DFT results

Formula & Symmetry & Functional & Compression modulus [GPa] \\
\hline
CaLaZnGe & F$\bar{4}$3m & DFT (r2SCAN) & 52 \\
ZnRuTeO$_6$ & P4$_2$nm & DFT (r2SCAN) & 206 \\